At the HSEsol level, a (001)-oriented PbTe2 surface [Pa-3, #205] (film 7.6 angstroms in thickness) shows a calculated band gap of 1.35 eV.

According to HSE06, BaTiNiAs2 [I-4m2] has a calculated band gap of 0.41 eV.

At the HISS level, the (11-20) surface of YAgOSe [R-3m] (5.9 Å film) (remark: doubtful: the cells may differ in a second way, such as a distortion that only some of them made, so their differences needn't come from the stated change) shows a calculated band gap of 2.66 eV.

At the HSE06 level, a (010)-oriented CsHSe surface [P2_1/m, #11] (film 11.1 angstroms in thickness) shows a calculated band gap of 3.56 eV.

According to HSE06, a (100)-oriented Cs2PdTe2 surface [Immm, #71] (film 4.1 angstroms in thickness) has a calculated band gap of 1.19 eV.

At the r2SCAN+D3(BJ) level, a (010)-oriented InAlBSb3 surface [Imm2, #44] (film 4.2 angstroms in thickness) shows a calculated band gap of 0.65 eV.

At the HSE06 level, Ca3PdCu [P2_1/m, #11] shows a calculated band gap of 0.00 eV.

According to GGA-PBEsol, a (010)-oriented MgCd2ZnO4 surface [C2/m, #12] (film 7.9 angstroms in thickness) has a calculated band gap of 0.00 eV.